1. rutile GeO2, Al interstitial, atoms exchanged with reservoirs of the pure elements: rev-vdW-DF2 with HSE06 band edges (remark: a lower state may be missing; an unsure finite-size correction; not checked against measurements) formation energy (EF = Eg/2) -2.46 eV, equilibrium charge state for a mid-gap Fermi level 3 e